Simulation summary

Within r2SCAN+rVV10, the (01-12) surface of K4CdCl6 [R-3c] (ending in Cl over 2 K, from the bulk band edges) is found to have an electron affinity of 2.5 eV.
Within PBE0, Zn-site Al adjacent to O-site N in ZnGaInO4 [P2/m] (ordered alloy) (remark: Al_Zn–N_O(+5) has rearranged away from the named sites; Al_Zn–N_O(+5) may not be converged; the host may rearrange around Al_Zn–N_O(+5)) is found to have a transition level above valence band (+5/+1) of 0.95 eV.
The (011) surface of SnBa2Te5 [Pnma] (0.5 Te (out of 2 Te) termination above Ba, 1.5 Te (out of 2 Te) and Te) was studied in r2SCAN+rVV10, where its tensile surface stress averaged over directions equals 0.5 N/m.
The (10-1) surface of C2H10F10N2Np2 [C2/c] (ending in F (out of H2F) over F, 2 H (out of H2F) and F) was studied in r2SCAN+rVV10, where its computed gap at face equals 1.45 eV.